Simulation summary

short-circuited Pd(111)/wurtzite AlN(0001)/Pd(111) capacitor, thickness = 8 cation planes, misfit strain applied to the fcc Pd electrodes, abrupt interfaces and a single domain assumed
functional: TASK on r2SCAN+rVV10 geometries
remark: the same calculation in r2SCAN+rVV10 missed its lab check; includes any change in the interface's bonding
ferroelectric modulation of the electron barrier height (polarisation away from minus towards the electrode): 0.43 eV

a shorted capacitor of polar (Pca21) HfO2 (111) between V-ended VN(111) electrodes, 6 cation planes thick, rock-salt VN strained to fit the film, abrupt single-domain model, polarization counted from cubic fluorite
functional: spin-polarized r2SCAN+rVV10 on geometries relaxed without spin
remark: the same calculation in r2SCAN+rVV10 missed its lab check; the electrode is strained by up to 7.3%; an electrode reconstructed; includes any change in the interface's bonding
ferroelectric modulation of the electron barrier height (polarisation away from minus towards the electrode): -0.21 eV